Ru7Co3 (P-6m2); PET-OMat-S (machine-learned potential); cell volume per atom: 13 Å^3/atom
ClNRe (P4/nmm); GGA-PBEsol; cell volume per atom: 15 Å^3/atom